Computed values

compound  space group  system  method  result
FrH5Rb4  Immm, #71  substitutional Cl impurity at the H site (site 1 of 3), 1 out of 15  HSE06  cell length a 4.344 Å; b lattice parameter 6.278 Å; unit-cell parameter c 21.90 Å; mean distance between the dopant and its 6 nearest neighbours 3.291 Å; relative variation of the volume per atom 3.319 %
MoReS6Ta  -  neutral S vacancy (next to 1 Re and 2 Ta) in a sheet, 27 atoms per supercell  HSE06  valence band maximum below the vacuum level 6.03 eV